DFT results

According to PBE+D3, Ga2NSb (P3m1) has a D(E) averaged from about 0.2 eV below to about 0.2 eV above E$_{F}$ of 0.352 states/eV per atom.

At the DFT-LDA level, ordered Al$_{0.25}$In$_{0.75}$P$_{0.25}$Sb$_{0.75}$ (R3m) shows a formation energy per atom of -0.11 eV/atom.

At the PET-MAD-S 1.6 (machine-learned potential) level, NbW$_{2}$ (I4/mmm) (+1.6% biaxial strain in the (001) plane) (remark: without LO-TO splitting) shows a top zone-centre optical mode of 228 1/cm.

At the GGA-PBE level, C49 TiSi$_{2}$ (Cmcm) (-0.75% biaxial strain in the (001) plane) (remark: doubtful: the average over energy may be far from the value at the Fermi level itself, and can even change the other way) shows a D(E) averaged from about 0.2 eV below to about 0.2 eV above E$_{F}$ of 0.258 states/eV per atom.

According to GGA-PBEsol, ordered Ba$_{0.5}$Sr$_{0.5}$TiO$_{3}$ (P4/mmm) (-3% uniaxial strain along [001]) has a hole effective mass (harmonic mean over directions) of 1.099 m_0, a strain energy per atom of 10.87 meV/atom and a uniaxial stress (tension positive) of -9.641 GPa.

In experiments on unstrained InAs (F-43m), the density is 5.672 g/cm³ (single crystal, 293 K). At the GGA-PBE level, zinc-blende InAs (F-43m) (+2% biaxial strain in the (110) plane) shows a density of 5.214 g/cm3, a mean NN distance of 2.687 Å, a shortest In–neighbor distance in the first coordination shell of 2.687 Å, a maximum first-shell In–neighbour separation r$_{max}$ of 2.710 Å and a strain perpendicular to the (110) plane of -1.259 %.

According to GGA-PBE, Mn$_{2}$CuAuIn$_{8}$ (P422) has a net spin moment of 0.02 Bohr magnetons per atom.

At the SCAN level, InSrH$_{3}$ (Pm-3m) (on the lattice of LiSrH3) shows a D(E) averaged from about 0.2 eV below to about 0.2 eV above E$_{F}$ of 0.353 states/eV per atom.

According to GGA-PBE, Li2TaNbO6 (R3) (at 7.5 GPa) has a volumetric change of -7.794 %.

According to HSE06@PBE, a two-dimensional (2D) nanosheet of InSbSe$_{3}$ (on the lattice of BiSbSe3) has a calculated band gap of 1.08 eV.

At the GGA-PBEsol level, Ba$_{2}$ZrPbO$_{6}$ (Fm-3m) (remark: without LO-TO splitting) shows a top zone-centre optical mode of 746 1/cm.

At the PBE+D3(BJ) level, ordered MoTe$_{0.75}$S$_{1.25}$ (Cm) (-0.5% biaxial strain in the (100) plane) shows a cell volume per atom of 19.7 Å^3/atom.